PET-MAD-S 1.6+D3(BJ) (machine-learned potential) predicts that a V_{Hg}^{×} center in HgCd2Mg3Te6 in P3m1 (48 atoms per supercell, pure elements as reference) has an energy of formation of 1.40 eV. DFT (r2SCAN) predicts that an Ir_{Y}^{×} center in Ir4YCa in F-43m (24 atoms per supercell, pure elements as reference) has an energy of formation of 4.62 eV. r2SCAN+D3(BJ) gives a V_{In}^{×} center in InLuBa2Se5 in P21 (36 atoms per supercell, pure elements as reference) an energy of formation of 3.79 eV. DFT-LDA predicts that a neutral Te vacancy (site 2 of 2) in Sr4Te3 in R-3m (28-atom cell, Sr-rich) (remark: doubtful: it includes the strain energy of another functional's geometry) has an energy of formation of 1.31 eV. PET-OMat-S (machine-learned potential) gives a V_{C}^{×} center (site 1 of 3) in ordered Ge0.5SiSn0.5C in P1 (24 atoms per supercell, pure elements as reference) an energy of formation of -0.87 eV. DFT (r2SCAN) predicts that a W_{Mo}^{×} center (site 1 of 2) in ordered W0.25Mo0.75Se2 in Imm2 (24 atoms per supercell, pure elements as reference) (remark: doubtful: it includes the strain energy of another functional's geometry) has an energy of formation of 0.43 eV. hybrid DFT (HSE06) gives a V_{Al}^{×} center (site 1 of 5) in Al5Ga2P4As3 in R3m (42 atoms per supercell, pure elements as reference) (remark: doubtful: it includes the strain energy of another functional's geometry) an energy of formation of 5.67 eV. hybrid DFT (HSE06) predicts that a V_{Zn}^{×} center in Ga8InZn6 in R-3 (30 atoms per supercell, pure elements as reference) (remark: doubtful: it includes the strain energy of another functional's geometry) has an energy of formation of 0.10 eV.